Calculated properties

CaMn4O8 (No. 166), -0.5% isotropic strain within the (0001) plane | PW91 | magnetic moment per atom 0.77 Bohr magnetons per atom
ZnCu2O3, two-dimensional structure | LDA | E_vac − E_F 5.11 eV
Fe2Pt3Ni (No. 10), shear strain of +4.5% between the [001] and [010] directions | PBEsol | magnetic moment per atom 1.30 Bohr magnetons per atom
InGaAlSb3 (No. 156) | PET-MAD-S 1.6 (machine-learned potential) (remark: without LO-TO splitting) | highest phonon wavenumber at q = 0 (without LO–TO splitting) 313 cm^-1
Na4Br3Cl (Pm-3m) | PBE | cell length a 5.965 Å | crystal density 2.872 g/cc | average distance from each atom to its closest neighbor 2.983 Å
Sn3GeO4 (No. 8) | rev-vdW-DF2 | cell length a 5.046 Å | unit-cell edge length b 4.605 Å | lattice parameter c 23.77 Å | crystal density 5.926 g/cc | average distance from each atom to its closest neighbor 2.107 Å | lattice parameter β (conventional cell) 90.90 degrees
Hf4ZrN5 (No. 166), under 10 GPa | r²SCAN | DOS near E_F (about ±0.2 eV) 0.306 states/eV per atom
WMoSe4, sheet, +3% biaxial strain in its plane | PBEsol | calculated bandgap 1.30 eV
Mg2SiGeO6 (No. 146) | r²SCAN (remark: doubtful: it includes the strain energy of another functional's geometry) | formation energy per atom -2.61 eV atom⁻¹
W2Si3C5 (No. 119) | r2SCAN+rVV10 (remark: doubtful: it includes the strain energy of another functional's geometry) | formation energy per atom 0.14 eV atom⁻¹
TiMoN (No. 74), under uniaxial strain of +0.5% in the [010] direction | PBEsol | V/N 11.8 Å3/atom
Ga2PSb (No. 160) | PBEsol | V/N 24.2 Å3/atom
Ba3GeSe4 (No. 123) | PBEsol (remark: without LO-TO splitting) | highest phonon wavenumber at q = 0 (without LO–TO splitting) 192 cm^-1
Mo2S3Se (P3m1), +0.5% uniaxial strain along [1-100] | PBE+D3(BJ) | total energy per atom referenced to zero strain 0.247 meV/atom | uniaxial stress (+ tensile, − compressive) 1.022 GPa
TiTa2Al9 (No. 69), biaxially strained by +1.5% in the (001) plane, cell otherwise fixed | PBE | DOS near E_F (about ±0.4 eV) 0.270 states/eV per atom
RuRhCo8 (No. 156), under uniaxial strain of -2% in the [11-20] direction | PBE | mean strain normal to the load axis 0.562 %